Simulation summary

a-In–Ga–Zn–O with cation ratio In:Ga:Zn = 5:1:6, O atom (bonded to 2 In and 2 Zn; 3.01 Å from the defect) at interstitial H (charge -1; as a hydroxyl; nearest metals Zn at 2.2 Å, Zn at 2.4 Å, In at 2.5 Å, Zn at 2.7 Å and In at 2.7 Å) by LAK on r2SCAN geometries (remark: such values missed their lab check; a learned potential made the glass; it may ionize in a larger cell; metals trap two of the electrons, and in HSE06 such forms are almost never as stable as charge +1; the sign means little, as η is near 1) → C_Q(¹⁷O) -1.38 MHz
amorphous ternary oxide containing indium and gallium in a mole ratio of 1 to 5, O atom (bonded to 3 Ga; 3.10 Å from the defect) at interstitial H (charge -1; as a hydroxyl; nearest metals Ga at 2.5 Å, Ga at 2.5 Å, Ga at 2.6 Å, Ga at 2.6 Å and Ga at 2.9 Å) by LAK on r2SCAN geometries (remark: such values missed their lab check; a learned potential made the glass; metals trap two of the electrons, and in HSE06 such forms are almost never as stable as charge +1; includes a lasting rearrangement of the glass) → C_Q(¹⁷O) 4.67 MHz
amorphous Ga-Zn oxide (Ga:Zn = 2:1), O atom (bonded to 3 Ga; 3.88 Å from the defect) at an O vacancy (charge +2; the missing O was bonded to 2 Ga and 1 Zn; nearest metals Zn at 1.8 Å, Ga at 2.1 Å, Ga at 2.6 Å, Zn at 3.0 Å and Ga at 3.3 Å) by HSE06 on r2SCAN geometries (remark: such values missed their lab check; a learned potential made the glass) → C_Q(¹⁷O) 4.95 MHz
am-Ga₂O₃, O atom (bonded to 2 Ga at 1.77 to 1.79 Å), sample 7, generated by quenching, no defect introduced by LAK on r2SCAN geometries (remark: such values missed their lab check; a learned potential made the glass) → C_Q(¹⁷O) -6.10 MHz
amorphous ternary oxide containing gallium and zinc in a mole ratio of 5 to 1, O atom (bonded to 3 Ga; 3.39 Å from the defect) at interstitial H (charge +1; as a hydroxyl; nearest metals Ga at 2.3 Å, Ga at 2.4 Å, Ga at 2.5 Å, Ga at 2.6 Å and Ga at 3.4 Å) by r²SCAN (remark: such values missed their lab check; a learned potential made the glass; includes a lasting rearrangement of the glass) → C_Q(¹⁷O) 5.73 MHz, quadrupole asymmetry parameter η 0.23
amorphous ternary oxide containing indium and zinc in a mole ratio of 5 to 1, O atom (bonded to 3 In and 1 Zn; 3.44 Å from the defect) at an O vacancy holding two H (charge 0; as two H on metals; the missing O was bonded to 3 In; nearest metals In at 2.0 Å, In at 2.3 Å, In at 2.5 Å, Zn at 2.9 Å and In at 3.4 Å) by LAK on r2SCAN geometries (remark: such values missed their lab check; a learned potential made the glass) → C_Q(¹⁷O) 2.41 MHz
amorphous In-Zn oxide (In:Zn = 1:2), O atom (bonded to 2 In and 2 Zn at 2.00 to 2.20 Å), defect-free, quenched sample 7 by r2SCAN with semicore states (remark: such values missed their lab check; a learned potential made the glass) → C_Q(¹⁷O) -2.76 MHz
amorphous Ga-Zn oxide (Ga:Zn = 1:5), O atom (bonded to 1 Ga and 2 Zn; 3.71 Å from the defect) at interstitial H (charge +1; as a hydroxyl; nearest metals Zn at 2.4 Å, Zn at 2.5 Å, Zn at 2.6 Å, Zn at 2.8 Å and Zn at 2.8 Å) by LAK on r2SCAN geometries (remark: such values missed their lab check; a learned potential made the glass) → C_Q(¹⁷O) 4.05 MHz
a-In–Ga–Zn–O with cation ratio In:Ga:Zn = 1:3:2, O atom (bonded to 1 In and 2 Ga at 1.84 to 2.18 Å), sample 6, generated by quenching, no defect introduced by LAK on r2SCAN geometries (remark: such values missed their lab check; a learned potential made the glass) → C_Q(¹⁷O) -3.47 MHz
amorphous In-Ga oxide (In:Ga = 1:2), O atom (bonded to 2 In and 2 Ga; 3.49 Å from the defect) at interstitial H (charge +1; as a hydroxyl; nearest metals Ga at 2.6 Å, Ga at 2.6 Å, Ga at 2.7 Å, Ga at 3.1 Å and In at 3.3 Å) by r²SCAN (remark: such values missed their lab check; a learned potential made the glass; includes a lasting rearrangement of the glass) → C_Q(¹⁷O) 3.38 MHz, quadrupole asymmetry parameter η 0.29
a-In–Ga–Zn–O with cation ratio In:Ga:Zn = 2:1:3, O atom (bonded to 2 In and 2 Zn at 1.97 to 2.22 Å), sample 4, generated by quenching, no defect introduced by LAK on r2SCAN geometries (remark: such values missed their lab check; a learned potential made the glass) → C_Q(¹⁷O) -2.07 MHz
am-In₂O₃, O atom (bonded to 4 In at 2.10 to 2.34 Å) (the higher in coupling of 2 such), sample 6, generated by quenching, no defect introduced by LAK on r2SCAN geometries (remark: such values missed their lab check; a learned potential made the glass) → C_Q(¹⁷O) 1.86 MHz
amorphous ternary oxide containing indium and gallium in a mole ratio of 2 to 1, O atom (bonded to 1 In and 2 Ga; 2.95 Å from the defect) at an O vacancy holding one H (charge +1; as H on metal; the missing O was bonded to 4 In; nearest metals In at 2.2 Å, In at 2.2 Å, In at 2.5 Å, In at 2.6 Å and Ga at 3.6 Å) by r²SCAN (remark: such values missed their lab check; a learned potential made the glass) → C_Q(¹⁷O) 5.56 MHz, quadrupole asymmetry parameter η 0.23
amorphous ternary oxide containing indium and gallium in a mole ratio of 1 to 1, O atom (bonded to 2 In and 1 Ga; 3.14 Å from the defect) at an O vacancy holding two H (charge 0; as two H on metals; the missing O was bonded to 3 In and 1 Ga; nearest metals In at 1.9 Å, In at 2.1 Å, Ga at 2.4 Å, In at 2.5 Å and In at 3.9 Å) by LAK on r2SCAN geometries (remark: such values missed their lab check; a learned potential made the glass) → C_Q(¹⁷O) 4.52 MHz
a-In–Ga–Zn–O with cation ratio In:Ga:Zn = 1:4:1, O atom (bonded to 1 In, 1 Ga and 1 Zn; to 1 In, 2 Ga and 1 Zn without the defect; 3.73 Å from the defect) at an O vacancy holding two H (charge 0; as two H on metals; the missing O was bonded to 2 Ga and 1 Zn; nearest metals Ga at 1.8 Å, Ga at 2.4 Å, Zn at 2.6 Å, Ga at 3.0 Å and Ga at 3.6 Å) by HSE06 on r2SCAN geometries (remark: such values missed their lab check; a learned potential made the glass; includes a lasting rearrangement of the glass) → C_Q(¹⁷O) 3.74 MHz
a-In–Ga–Zn–O with cation ratio In:Ga:Zn = 10:1:1, O atom (bonded to 3 In; 2.96 Å from the defect) at interstitial H (charge +1; as a hydroxyl; nearest metals In at 2.7 Å, In at 2.7 Å, In at 2.7 Å, In at 3.2 Å and In at 3.2 Å) by HSE06 on r2SCAN geometries (remark: such values missed their lab check; a learned potential made the glass; the structure isn't a minimum in HSE06) → C_Q(¹⁷O) -2.10 MHz